DFT results

triclinic bismuth zirconium oxide BiZrO4(001) slab [P-1, triclinic], terminated by O over BiO, from the bulk band edges by DFT (r2SCAN) → electron affinity 4.7 eV
bixbyite In2O3 [Ia-3], interstitial Cu by r2SCAN with HSE06 band edges → transition level above valence band (+3/+2) 0.29 eV, transition level below conduction band (+3/+2) 2.31 eV, transition level above valence band (+2/+1) 1.52 eV, transition level below conduction band (+2/+1) 1.07 eV, transition level below conduction band (+1/0) 0.03 eV
orthorhombic intermetallic Na2AuBi(310) slab [Cmcm, orthorhombic], terminated by Bi over Na by r2SCAN+rVV10 → outer atoms move out from slab middle (Bi) 0.16 Å
rhombohedral lanthanum aluminate, Al vacancy defect paired with Ca at the La position by hybrid DFT (HSE06) (remark: the host may rearrange around Ca_La–v_Al(0)) → binding energy (positive if they attract) (between neutral defects) 1.76 eV
Ba2Bi2O5 [P21/c], Sn on Bi's site by r2SCAN with HSE06 band edges → transition level above valence band (+1/-1) 1.85 eV, transition level below conduction band (+1/-1) 1.09 eV
SrSiTeO6 [P312], (11-20) surface, ending in O over O and O by DFT (r2SCAN) → filled surface states above valence top 1.13 eV, empty surface states below conduction bottom 0.77 eV, tensile surface stress averaged over directions 1.1 N/m
CuAu-I-type platinum manganese, P at infinite dilution by DFT (r2SCAN) (remark: it replaces Mn) → heat of solution at saturation 2.26 eV, change of volume 1.1 Å³ per solute atom
monoclinic scandium sulfide Sc3S4 [C2/m, monoclinic] by DFT (r2SCAN) → formation energy -2.2 eV per atom
CuMg2InS4 [I-42m], F on S's site, in the growth that favours it most by r2SCAN with HSE06 band edges → formation energy with Fermi level at valence band top (charge +1) 0.25 eV, formation energy with Fermi level at valence band top (charge 0) 1.73 eV, formation energy with Fermi level at valence band top (charge -1) 3.52 eV
monoclinic manganese vanadium oxide MnV5O12 [C2, monoclinic] by DFT (r2SCAN) → energy above hull 34 meV/atom, cohesive energy 5.89 eV/atom, density 3.44 g/cm³
CsCl-type MgRh, neutral Rh vacancy defect, under rhodium-rich conditions by DFT (r2SCAN) → unrelaxed formation energy 1.31 eV, change of net moment 0.0 μB
monoclinic calcium bismuth oxide CaBi2O4 [C2/c, monoclinic], Ca-on-Bi antisite, 8f site at (0.08, 0.26, 0.99), most favorable growth conditions for the defect by r2SCAN with HSE06 band edges → formation energy with Fermi level in mid gap 0.95 eV